{"compound": "BaCdP2O7", "space_group": "#2", "system": "neutral P-on-Cd antisite (P_Cd), cell size N_atoms = 44", "method": "OFR2", "remark": "doubtful", "computed widest gap near the Fermi level [eV]": 1.942}